First-principles data

According to PBEsol, cubic YNiSb [F-43m, No. 216] has a minimum optical phonon frequency ω<sub>min</sub> at the Γ point (imaginary modes negative) of 173.0 cm-1 and a birefringence (n<sub>e</sub> − n<sub>o</sub>) of 0.000.
According to PBEsol, rhombohedral magnesium cyanamide [R-3m, No. 166] (remark: without LO-TO splitting) has a highest phonon wavenumber at q = 0 (without LO–TO splitting) of 2146 cm-1.